Calculated properties

Compound  Symmetry  Case  Theory  Remark  Result
antipolar orthorhombic Pbca ZrO$_{2}$ with a strontium cation fraction of 3.12% and a compensating oxygen-vacancy concentration of 1.56% of O sites  -  zero stress, one Zr$_{31}$SrO$_{63}$ special quasirandom structure (SQS)  HSE06 on r2SCAN+rVV10 geometries  not checked against measurements  calculated VBM–CBM gap (counting any defect levels) 5.36 eV
monoclinic (P21/c) ZrO2 with Ba on 3.12% of the cation sites and compensating vacancies on 1.56% of the O sites  -  clamped to the polar phase's (001) plane at 0% biaxial strain, in its own lowest orientation, one quasi-random Zr31BaO63 cell  DFT (LDA)  not checked against measurements  calculated VBM–CBM gap (counting any defect levels) 3.65 eV
Ce-substituted Pbca Hf$_{0.5}$Zr$_{0.5}$O$_{2}$ (antipolar orthorhombic), Ce/(all cations) = 6.25%  -  +2% biaxial strain relative to the polar phase's (001) plane, lowest-energy orientation for this phase, one Hf$_{15}$Zr$_{15}$Ce$_{2}$O$_{64}$ SQS cell  HSE06 on r2SCAN+rVV10 geometries  not checked against measurements  calculated VBM–CBM gap (counting any defect levels) 4.03 eV
polar orthorhombic (Pca21) Hf$_{0.5}$Zr$_{0.5}$O$_{2}$ with Al on 6.25% of the cation sites and compensating vacancies on 1.56% of the O sites  -  (111) thin film under 0% biaxial strain, one quasirandom Hf$_{15}$Zr$_{15}$Al$_{2}$O$_{63}$ supercell  DFT-PBEsol  not checked against measurements  calculated VBM–CBM gap (counting any defect levels) 3.60 eV
zinc blende Al$_{0.67}$Sc$_{0.33}$N co-doped with 4.17% Ca and 4.17% Si on the cation sites  -  zero stress, one Al$_{28}$Sc$_{16}$Si$_{2}$Ca$_{2}$N$_{48}$ special quasirandom structure (SQS)  HSE06 on r2SCAN+rVV10 geometries  this method missed its lab check  calculated VBM–CBM gap (counting any defect levels) 3.52 eV
polar orthorhombic (Pca21) HfO$_{2}$ with Fe on 6.25% of the cation sites and compensating vacancies on 1.56% of the O sites  -  stress-free, single Hf$_{30}$Fe$_{2}$O$_{63}$ special quasirandom structure, lowest-barrier path found without constraints for polarization reversal in 32 formula units  HSE06 on r2SCAN+rVV10 geometries  -  calculated VBM–CBM gap (at the transition state) 3.73 eV
perovskite-type SrTiO$_{3}$  -  (110) film clamped to the lattice of CaRuO3, space group Imm2  HSE06 on r2SCAN+rVV10 geometries  not checked against measurements  calculated VBM–CBM gap 3.50 eV
monoclinic (P21/c) HfO2 with Y on 12.5% of the cation sites and compensating vacancies on 3.12% of the O sites, with the dopants filling adjacent cation planes in turn, normal to the polar phase's a axis  -  fully relaxed Hf$_{28}$Y$_{4}$O$_{62}$ supercell  DFT-HSE06  not checked against measurements  calculated VBM–CBM gap (counting any defect levels) 5.32 eV
double-layer α-In$_{2}$Se$_{3}$ with an AbBcA lower layer (4-fold side down) and a BaCcB upper layer (4-fold side up)  -  biaxially strained by +4%, stacking written from the bottom layer up, anion sites capitalized  HSE06 on r2SCAN+rVV10 geometries  not checked against measurements  calculated VBM–CBM gap 0.91 eV
polar orthorhombic (Pca21) HfO2 with Sc on 3.12% of the cation sites and H on 1.56% of the anion sites  -  stress-free, one quasi-random Hf31ScO63H cell  r2SCAN+rVV10  not checked against measurements  calculated VBM–CBM gap (counting any defect levels) 4.79 eV
rutile-phase TiO$_{2}$ containing 2 Mg and 4 Ta in place of Ti atoms per 12 formula units  -  lowest arrangement found, stress-free, space group Cmmm  HSE06 on r2SCAN+rVV10 geometries  not checked against measurements  calculated VBM–CBM gap 3.78 eV
tetragonal Ba$_{4}$Hf$_{3}$O$_{10}$  I4/mmm  -  HSE06 on r2SCAN+rVV10 geometries  -  calculated VBM–CBM gap 5.19 eV